DFT results

Calculations on the thallium gallium aluminum sulfide Tl2GaAlS4 in I-4 with r2SCAN+rVV10 yield a VB1–VB2 splitting of 0.50 eV.
Calculations on Li4Ba2SrP4 in Immm with r2SCAN meta-GGA yield a VB1–VB2 splitting of 0.06 eV.
With r2SCAN meta-GGA, we obtain for Rb3NaPb4 in Cmcm a VB1–VB2 splitting of 0.01 eV.
With r2SCAN meta-GGA, we obtain for KSrY(BO3)2 in P21/m a VB1–VB2 splitting of 0.14 eV.
With r2SCAN+rVV10, we obtain for the rubidium sodium gold antimonide RbNa3Au2Sb2 in Pm a VB1–VB2 splitting of 0.03 eV.
Calculations on filled skutterudite ThOs4P12 with r2SCAN meta-GGA yield a VB1–VB2 splitting of 0.51 eV.
Calculations on Na5Er4Si4O16F in I-4 with r2SCAN meta-GGA yield a VB1–VB2 splitting of 0.00 eV.
Calculations on C10H12S4 in P-1 with r2SCAN+rVV10 yield a VB1–VB2 splitting of 1.03 eV.
Calculations on the potassium lanthanum titanium sulfide KLaTiS4 in P2_1/m with r2SCAN+rVV10 yield a VB1–VB2 splitting of 0.06 eV.
Calculations on Sr2Zr3O8 in C2/m with r2SCAN meta-GGA yield a VB1–VB2 splitting of 0.07 eV.
Calculations on barium orthothiosilicate (Ba2SiS4) in P2_1/m with r2SCAN+rVV10 yield a VB1–VB2 splitting of 0.00 eV.
Calculations on Sc4In2O9 in P-3c1 with r2SCAN meta-GGA yield a VB1–VB2 splitting of 0.00 eV.